First-principles data

a free-standing (001) film of 6 cation layers cut from polar orthorhombic (Pca21) ZrO2, polar axis c, 1×2 cell, with 2 × (OH⁻ added on the positive face and H⁺ added on the negative face), doped with 2 Ga for Zr and 1 O vacancy per 53 Å² cell, dopants in the outermost cation layer at the polarization's negative face
functional: LDA on r2SCAN+rVV10 geometries
remark: the same calculation in r2SCAN+rVV10 missed its lab check; the doped film is only metastable with the dopants in the middle; includes a rearrangement of a face with the dopants in the middle
Ga segregation energy relative to the film center, negative when favorable: -0.915 eV per Ga